Simulation summary

monoclinic Cd₃ZnSe₃Te (space group #8)
functional: LDA
remark: doubtful: the gap is so narrow that the bands may be inverted
electron band mass: 0.04 m₀

monoclinic GeC₇ (space group #8)
functional: TPSS
remark: doubtful
electron band mass: 0.49 m₀

orthorhombic MgIn₂Te₄ (space group #40)
functional: HSE06
electron band mass: 0.15 m₀

K2MgZrSe4 (space group P2/m)
functional: MVS
remark: doubtful
electron band mass: 0.60 m₀

LaHCl2 (space group Cmcm)
functional: PBEsol+D3(BJ)
electron band mass: 1.86 m₀

monoclinic CaTlBr₃ (space group #11), atomically thin sheet, 1L nanosheet
functional: LDA
electron band mass: 1.24 m₀

monoclinic BaHBr₂ (space group #10)
functional: rSCAN
electron band mass: 0.50 m₀

monoclinic Sr₅N₂S₂ (space group #12)
functional: PBEsol
electron band mass: 0.28 m₀

rhombohedral BaRa₂Al₃Si₃H₃ (space group #146)
functional: PBEsol
electron band mass: 0.24 m₀

tetragonal Lu₂VBiO₈ (space group #82)
functional: BLYP+U
remark: doubtful
electron band mass: 5.35 m₀

orthorhombic K₂Ag₂ZrTe₄ (space group #21)
functional: BLYP
remark: doubtful
electron band mass: 0.54 m₀

monoclinic In₆Al₃GaP₁₀ (space group #5)
functional: LDA
electron band mass: 0.09 m₀

monoclinic ordered GaP₀.₅As₀.₅ (space group #11)
functional: HSE06
electron band mass: 0.22 m₀

CuCd2GaTe4 (space group I-42m)
functional: HSE06
electron band mass: 0.10 m₀

monoclinic SnSeS (space group #7)
functional: LDA
electron band mass: 0.24 m₀

Ba2NiPtO6 (space group P3m1)
functional: LMBJ
electron band mass: 2.86 m₀

triclinic Ba₄Zn₄P₂BiSbO₂ (space group #1)
functional: HSE06
electron band mass: 0.27 m₀

monoclinic Al₄N₃P (space group #6)
functional: mBJ
electron band mass: 0.30 m₀

orthorhombic Ca₂GeS₄ (space group #70)
functional: LMBJ
electron band mass: 0.69 m₀

monoclinic Pb₂CdO₂I₂ (space group #12), atomically thin sheet, 1L nanosheet
functional: HSE06
electron band mass: 0.39 m₀

rhombohedral Cd₃Zn₂SeTe₄ (space group #160)
functional: PBEsol
electron band mass: 0.06 m₀

monoclinic Cs₄Bi₂O₅ (space group #8)
functional: optB88-vdW
remark: doubtful
electron band mass: 1.15 m₀

triclinic Fe₄As₃PSe₄ (space group #1)
functional: PBEsol
electron band mass: 2.63 m₀

triclinic Rb₂Bi₂O₅ (space group #1)
functional: AM05
remark: doubtful: the cells may differ in a second way, such as a distortion that only some of them made, so their differences needn't come from the stated change
electron band mass: 2.10 m₀